Calculations on LiCuHgSiS4 in I-4 with HSE12s yield a mean electron effective mass of 0.25 electron masses.
Calculations on Ge4SnSe2Te3 in R3m with r2SCAN yield a mean electron effective mass of 0.26 electron masses.
With r2SCAN, we obtain for Sn3GeO8 in C222 a mean electron effective mass of 0.25 electron masses.
Calculations on CdCr2GeO6 in R3 with PBEsol+U yield a mean electron effective mass of 1.42 electron masses.
With TM, we obtain for LiCaLuF6 in P3 a mean electron effective mass of 0.56 electron masses.
Calculations on hafnon (HfSiO4) with PBEsol (remark: doubtful: the result may have an error that comes from the set-up or the analysis) yield a mean electron effective mass of 3.29 electron masses.
With PBEsol, we obtain for CsCN in Pmmn (remark: doubtful) a mean electron effective mass of 1.01 electron masses.
Calculations on NaAgTlAlS4 in I-4 (on the lattice of CuAgTlAlS4) with WC yield a mean electron effective mass of 0.28 electron masses.
With r2SCAN+D3(BJ), we obtain for C2H6Br5SeTa in Cmc21 (remark: doubtful) a mean electron effective mass of 3.79 electron masses.
Calculations on NaScO2 in R-3m with mTASK yield a mean electron effective mass of 0.63 electron masses.
With r2SCAN+D3(BJ), we obtain for C14H12N2O4 in P-1 (remark: doubtful) a mean electron effective mass of 3.08 electron masses.
With PBEsol, we obtain for Ba3Pb2Nb4O15 in P3m1 a mean electron effective mass of 0.80 electron masses.